{"compound": "SnAg₂SeS₂", "space_group": "Cmc2₁", "method": "an optimally tuned hybrid (PBE-based, with a spin-orbit correction)", "computed excess of the least direct gap over the band gap, by the optimally tuned hybrid [eV]": 0.00}
{"compound": "YAuAl", "space_group": "Pnma", "method": "r2SCAN, with independent particles", "film's extinction coefficient k at 193 nm": 2.21, "film's refractive index n at 193 nm": 1.58, "thickness for an optical density of 3 at 193 nm [nm]": 49}
{"compound": "BaTe₃", "space_group": "P4̄2₁m", "method": "HSEsol", "computed least direct gap [eV]": 1.55, "density [g/cm³]": 6.37, "energy above competing phases [meV/atom]": -8}
{"compound": "ordered HgSe₀.₂₅S₀.₇₅", "space_group": "P3₂21", "method": "HSE", "computed least direct gap [eV]": 2.05}